CsTlO2 [R-3m]; DFT-r2SCAN; mean phonon frequency (Cs) 85 cm-1; mean phonon frequency (Tl) 99 cm-1; mean phonon frequency (O) 299 cm-1
GaSrPO [P6₃mc]; DFT-r2SCAN; highest polar longitudinal frequency 656 cm-1
Th₂Tl intermetallic [I4/mcm]; PBEsol + spin-orbit coupling; resistivity at 300 K (a) 65 μΩ cm; resistivity at 300 K (c) 36 μΩ cm
Sr2Mn3(HPO4)2(PO4)2 [P21/c]; r2SCAN+U; rms displacement at 298 K (O, a) 0.109 Å; rms displacement at 298 K (O, b) 0.116 Å; rms displacement at 298 K (O, c) 0.098 Å
copper tantalum oxide CuTaO₃ [Pnma]; DFT-HSE06; electronic permittivity 6.03; refractive index 2.46; birefringence 0.038; reflectance below the gap 0.177; electronic polarisability 8.38 Å³ per formula unit
lanthanum gold oxide LaAuO₃ [Pbcm], hole carriers; HSE06 + spin-orbit coupling; Seebeck coefficient at 600 K (doping 1e+18 per cm³) 758 μV/K; Seebeck coefficient at 600 K (doping 1e+19 per cm³) 559 μV/K; Seebeck coefficient at 600 K (doping 1e+20 per cm³) 361 μV/K; Seebeck coefficient at 600 K (doping 1e+21 per cm³) 166 μV/K
calcium rhodium boride CaRh₂B₂ [Fddd]; r2SCAN + spin-orbit coupling (remark: The undoped crystal's own electrons and holes change the coefficient by 10 μV/K or more up to 10²¹ per cm³ at 300 K, up to 10²¹ at 600 K and up to 10²¹ at 900 K, and the second set's often at heavier doping and lower temperature too. Those values hang on the overlap, and on giving electrons and holes the same relaxation time. r2SCAN can close a real gap. HSE06 gives these bands no gap); undoped Seebeck coefficient (300 K) 8 μV/K; undoped Seebeck coefficient (600 K) 13 μV/K; undoped Seebeck coefficient (900 K) 16 μV/K
samarium nickel aluminum sulfide Sm₃NiAlS₇ [P6₃], T/K = 300; DFT-r2SCAN; frequency below which heat is carried (50%) 36 cm-1; frequency below which heat is carried (90%) 84 cm-1